Computed values

compound, symmetry, theory, result, observed
trigonal TlScCr₂O₈, #164, r²SCAN shifted to the HSE06 gap, n(E ⊥ c) at 589 nm 2.16; refractive index along the c axis at 589 nm 2.15, -
monoclinic As₂O₃, #4, r²SCAN+rVV10 shifted to the HSE06 gap, RI at 589 nm (24° from the c axis) 1.90; nb(589 nm) 1.99; n(589 nm) at 12° from the a axis 2.04, "As2O3 (phase not stated): refractive index 1.755 (single crystal, at 589 nm)"
monoclinic C₅H₁₁Cl₂N₃, #4, r²SCAN+rVV10 shifted to the HSE06 gap, n(589 nm) at 38° from the a axis 1.63; nb(589 nm) 1.70; RI at 589 nm (36° from the c axis) 1.74, -
orthorhombic FrRbAu₂, #38, r²SCAN shifted to the HSE06 gap, refractive index along the a axis at 589 nm 2.78; nb(589 nm) 2.62; refractive index along the c axis at 589 nm 2.48, -
triclinic CuTi₃Sn₂(PO₄)₆, #1, r²SCAN+U shifted to the HSE06 gap, refractive index n at 58° from [010] (λ = 589 nm) 1.80; refractive index n at 33° from [010] (λ = 589 nm) 1.81; RI at 589 nm (21° from the c axis) 1.83, -
orthorhombic SrAu₂SnS₄, #23, r²SCAN+rVV10 shifted to the HSE06 gap, refractive index along the a axis at 589 nm 2.87; nb(589 nm) 2.63; refractive index along the c axis at 589 nm 2.83, -
TiMoF6, C2/m, r²SCAN+U shifted to the HSE06 gap, RI at 589 nm (62° from the c axis) 1.52; nb(589 nm) 1.53; n(589 nm) at 17° from the a axis 1.54, -
trigonal WMo₂Se₂S₄, #156, r²SCAN+rVV10 shifted to the HSE06 gap, n(E ⊥ c) at 589 nm 4.88; refractive index along the c axis at 589 nm 3.15, -